Calculated properties

crystal; method; remark; base-10 logarithm of the forward reaction rate constant in s⁻¹ at 200 °C; base-10 logarithm of the forward reaction rate constant in s⁻¹ at 300 °C; base-10 logarithm of the forward reaction rate constant in s⁻¹ at 400 °C; 300 °C reverse rate constant per site at unit coverages, log10(k/s⁻¹)
surface reaction SiF2I_ads → SiFI_ads + F_ads on C54-type TiSi2(131) terminated by both Si and Ti atoms (axis convention a < b < c); harmonic transition-state theory on optB88-vdW//rev-vdW-DF2; the same calculation in rev-vdW-DF2 missed its lab check on barriers; 5.7; 6.9; 7.7; 2.2